With GGA-PBEsol, we obtain for LaMoO4 in C2/c a density of states within about 0.4 eV of the Fermi energy of 0.362 states/eV per atom, an electron spin polarization in an energy window around E<sub>F</sub> of 62.80 %, a G<sub>Hill</sub> of 56.83 GPa, a Hill-averaged Young's modulus of 150.2 GPa, a highest spin magnetic moment among all atomic sites of 0.487 μB and a VRH Poisson's ratio of 0.322. Calculations on Zn<sub>4</sub>Cu<sub>6</sub>VTa in I4/mmm, No. 139 (+3.6% shear deformation between [110] and [001]) with r2SCAN+SOC yield a density of states within about 0.4 eV of the Fermi energy of 0.473 states/eV per atom, a strain energy E<sub>s</sub> of 5.319 meV/atom and a σ<sub>shear</sub> of 3.680 GPa. Calculations on L10 NiMn in P4/mmm, No. 123 with DFT-LDA yield a density of states within about 0.4 eV of the Fermi energy of 1.098 states/eV per atom and a highest spin magnetic moment among all atomic sites of 2.890 μB. Calculations on ordered In<sub>0.5</sub>Ga<sub>0.5</sub>Sb in P4/nmm, No. 129 with DFT-LDA yield a density of states within about 0.4 eV of the Fermi energy of 0.399 states/eV per atom. With GGA-PBEsol, we obtain for Al<sub>2</sub>TiSr<sub>3</sub>O<sub>9</sub> in P-3m1, No. 164 (+1% (0001) biaxial strain, out-of-plane dimension fixed) a density of states within about 0.4 eV of the Fermi energy of 0.568 states/eV per atom, a strain energy E<sub>s</sub> of 2.778 meV/atom and an average of the two in-plane principal stresses (tension taken as positive) of 3.849 GPa. Calculations on Co<sub>2</sub>CaSi<sub>2</sub> in I4/mmm, No. 139 with HSE yield a density of states within about 0.4 eV of the Fermi energy of 0.228 states/eV per atom. Calculations on WMg<sub>3</sub>N<sub>3</sub> in Cmcm, No. 63 with GGA-PBEsol yield a density of states within about 0.4 eV of the Fermi energy of 0.094 states/eV per atom, a G<sub>Hill</sub> of 90.52 GPa, a Hill-averaged Young's modulus of 223.8 GPa, a VRH Poisson's ratio of 0.236, a v<sub>L</sub> (polycrystal) of 6.508 km/s and a transverse wave speed c<sub>T</sub> in a polycrystalline solid of 3.823 km/s. Calculations on TiS (titanium monosulfide) in P6<sub>3</sub>/mmc, No. 194 with r2SCAN+rVV10 yield a density of states within about 0.4 eV of the Fermi energy of 0.582 states/eV per atom. With DFT-LDA, we obtain for ordered SnTeS<sub>0.25</sub>Se<sub>0.75</sub> in Cm, No. 8 a density of states within about 0.4 eV of the Fermi energy of 0.467 states/eV per atom and a ΔH<sub>mix</sub> relative to Sn<sub>4</sub>S<sub>5</sub>Se<sub>3</sub> (P3m1) and Sn<sub>4</sub>Te<sub>5</sub>Se<sub>3</sub> (P3m1) of 15.25 meV/atom. With GGA-PBEsol, we obtain for VAlCl<sub>6</sub> in R-3, No. 148 a density of states within about 0.4 eV of the Fermi energy of 0.447 states/eV per atom, an electron spin polarization in an energy window around E<sub>F</sub> of 100 %, a G<sub>Hill</sub> of 32.56 GPa, a Hill-averaged Young's modulus of 76.73 GPa, a max. Γ phonon freq. (computed cell) of 333.2 cm-1 and a highest spin magnetic moment among all atomic sites of 1.787 μB. Calculations on Al<sub>4</sub>CuRh in P4/mcc, No. 124 with HSE yield a density of states within about 0.4 eV of the Fermi energy of 0.316 states/eV per atom. With SCAN, we obtain for GaAu<sub>6</sub>Sr<sub>4</sub>Si in Fmm2, No. 42 a density of states within about 0.4 eV of the Fermi energy of 0.438 states/eV per atom. With HSE12, we obtain for MgAl2B6 in R-3m a density of states within about 0.4 eV of the Fermi energy of 0.074 states/eV per atom. Calculations on Al<sub>4</sub>Co<sub>6</sub>VMn in I4/mmm, No. 139 with revTPSS yield a density of states within about 0.4 eV of the Fermi energy of 0.508 states/eV per atom, an electron spin polarization in an energy window around E<sub>F</sub> of 49.26 % and a highest spin magnetic moment among all atomic sites of 2.939 μB. Calculations on Ti<sub>3</sub>Se<sub>5</sub>S in P31m, No. 157 with DFT-LDA yield a density of states within about 0.4 eV of the Fermi energy of 0.384 states/eV per atom. With GGA-PBEsol, we obtain for Nb3Te in Pm-3n a density of states within about 0.4 eV of the Fermi energy of 0.529 states/eV per atom. Calculations on Pt<sub>3</sub>Te<sub>2</sub>Se<sub>4</sub> in Cm, No. 8 with BEEF-vdW yield a density of states within about 0.4 eV of the Fermi energy of 0.331 states/eV per atom. Calculations on ordered Ba<sub>0.5</sub>Ca<sub>0.5</sub>NiSi in P4mm, No. 99 with HSE yield a density of states within about 0.4 eV of the Fermi energy of 0.520 states/eV per atom. Calculations on PbGe<sub>2</sub> in Cm, No. 8 with AM05 yield a density of states within about 0.4 eV of the Fermi energy of 0.120 states/eV per atom. Calculations on Fe4CoGa in P4/mmm with GGA-PBEsol yield a density of states within about 0.4 eV of the Fermi energy of 0.978 states/eV per atom, an electron spin polarization in an energy window around E<sub>F</sub> of -19.79 % and a highest spin magnetic moment among all atomic sites of 2.594 μB. Calculations on Al<sub>2</sub>Fe<sub>3</sub>Hf in Cmmm, No. 65 with GGA-PBEsol yield a density of states within about 0.4 eV of the Fermi energy of 1.003 states/eV per atom, an electron spin polarization in an energy window around E<sub>F</sub> of -42.79 %, a max. Γ phonon freq. (computed cell) of 363.5 cm-1 and a highest spin magnetic moment among all atomic sites of 0.704 μB. Calculations on Ni<sub>3</sub>Ag<sub>2</sub>CuO<sub>6</sub> in C2/m, No. 12 with OFR2 yield a density of states within about 0.4 eV of the Fermi energy of 0.379 states/eV per atom, an electron spin polarization in an energy window around E<sub>F</sub> of 63.93 % and a highest spin magnetic moment among all atomic sites of 1.113 μB. With BEEF-vdW, we obtain for Pt<sub>3</sub>AlLa<sub>4</sub>Ge<sub>4</sub> in C2, No. 5 a density of states within about 0.4 eV of the Fermi energy of 0.671 states/eV per atom and a ΔH<sub>mix</sub> relative to LaAlGe (I41md) and LaPtGe (I41md) of 10.25 meV/atom. With DFT-LDA, we obtain for Si5Se7 in C2/m a density of states within about 0.4 eV of the Fermi energy of 0.301 states/eV per atom. Calculations on A15 PdTi<sub>3</sub> with HISS yield a density of states within about 0.4 eV of the Fermi energy of 0.805 states/eV per atom and a max. Γ phonon freq. (computed cell) of 293.5 cm-1. With r²SCAN, we obtain for BaO<sub>4</sub> in C2/c, No. 15 a density of states within about 0.4 eV of the Fermi energy of 1.046 states/eV per atom. Calculations on WP (tungsten phosphide) in P-6m2, No. 187 with GGA-PBEsol yield a density of states within about 0.4 eV of the Fermi energy of 0.388 states/eV per atom, a G<sub>Hill</sub> of 151.1 GPa, a Hill-averaged Young's modulus of 379.5 GPa, a single-crystal elastic constant C11 of 392.0 GPa, a single-crystal elastic constant C12 of 146.7 GPa and a single-crystal elastic constant C13 of 188.8 GPa. With GGA-PBEsol, we obtain for In<sub>2</sub>AlPd<sub>9</sub> in Immm, No. 71 (+0.8% isotropic strain within the (001) plane) a density of states within about 0.4 eV of the Fermi energy of 0.575 states/eV per atom, a strain energy E<sub>s</sub> of 1.131 meV/atom and an average of the two in-plane principal stresses (tension taken as positive) of 1.397 GPa. Calculations on AlZnLa in Imm2, No. 44 with GGA-PBEsol yield a density of states within about 0.4 eV of the Fermi energy of 0.603 states/eV per atom. With r2SCAN+rVV10, we obtain for Pb<sub>3</sub>NbTi<sub>2</sub>Mg<sub>6</sub> in C2/m, No. 12 a density of states within about 0.4 eV of the Fermi energy of 0.602 states/eV per atom. Calculations on SnInAg<sub>10</sub> in C2/m, No. 12 with r²SCAN yield a density of states within about 0.4 eV of the Fermi energy of 0.264 states/eV per atom, a max. Γ phonon freq. (computed cell) of 158.4 cm-1 and a ΔH<sub>mix</sub> relative to Ag<sub>5</sub>Sn (Cmmm) and Ag<sub>5</sub>In (Cmmm) of 0.080 meV/atom. With GGA-PBEsol, we obtain for MgInZr8Cu2 in I4/mmm a density of states within about 0.4 eV of the Fermi energy of 0.832 states/eV per atom, a G<sub>Hill</sub> of 41.68 GPa, a Hill-averaged Young's modulus of 109.5 GPa, a max. Γ phonon freq. (computed cell) of 253.2 cm-1, a ΔH<sub>mix</sub> relative to MgZr<sub>4</sub>Cu (P4/mmm) and InZr<sub>4</sub>Cu (P4/mmm) of -18.64 meV/atom and a VRH Poisson's ratio of 0.313.